rev-vdW-DF2 run on trigonal Th2AsN2 [No. 164] finished: crystal density = 9.17 g/cc, energy above the convex hull of competing phases = 38 meV/atom, Fermi-level density of states = 0.78 per eV per atom
r2SCAN run on Cu2CdIn2Se5 [Cm] finished: crystal density = 5.65 g/cc, energy above the convex hull of competing phases = 12 meV/atom, E_coh per atom = 3.22 eV per atom
r²SCAN+rVV10 run on Li2Cr2(PO4)3 [P-1] finished: crystal density = 3.15 g/cc, energy above the convex hull of competing phases = 30 meV/atom, E_coh per atom = 5.36 eV per atom
r2SCAN run on tetragonal Ga3AlP4 [No. 121] finished: crystal density = 3.68 g/cc, energy above the convex hull of competing phases = 3 meV/atom, E_coh per atom = 3.79 eV per atom